Calculated properties

## amorphous Ga-Zn oxide (Ga:Zn = 1:1), Zn atom (bonded to 4 O; to 5 O without the defect; 2.17 Å from the defect) at an O vacancy (charge +2; the missing O was bonded to 2 Ga and 1 Zn; nearest metals Ga at 1.9 Å, Ga at 2.0 Å, Zn at 2.2 Å, Zn at 3.1 Å and Ga at 3.2 Å)
DFT (r2SCAN) results
remark: such values missed their lab check; a learned potential made the glass
⁶⁷Zn quadrupolar coupling constant C_Q: 24.5 MHz
quadrupole asymmetry parameter η: 0.62

## amorphous InZnO_x (In/Zn = 1/1), Zn atom (bonded to 4 O at 1.92 to 2.11 Å), pristine structure from quench run 1
DFT (r2SCAN) results
remark: such values missed their lab check; a learned potential made the glass
⁶⁷Zn quadrupolar coupling constant C_Q: 24.1 MHz
quadrupole asymmetry parameter η: 0.39

## amorphous oxide with a metal composition of In:Ga:Zn = 2:1:3, Zn atom (bonded to 5 O; to 4 O without the defect; 2.46 Å from the defect) at interstitial H (charge -1; as a hydroxyl; nearest metals Ga at 2.4 Å, Zn at 2.5 Å, Zn at 2.5 Å, In at 2.5 Å and Zn at 2.6 Å)
DFT (r2SCAN) results
remark: such values missed their lab check; a learned potential made the glass; it may ionize in a larger cell; metals trap two of the electrons, and in HSE06 such forms are almost never as stable as charge +1; includes a lasting rearrangement of the glass; the sign means little, as η is near 1
⁶⁷Zn quadrupolar coupling constant C_Q: -21.1 MHz
quadrupole asymmetry parameter η: 0.97

## a-InGaZnO4 cooled at a rate of 3 × 10¹² K/s, Zn atom (bonded to 4 O at 1.96 to 2.01 Å), pristine structure from quench run 7
r²SCAN with semicore states results
remark: such values missed their lab check; a learned potential made the glass
⁶⁷Zn quadrupolar coupling constant C_Q: -17.7 MHz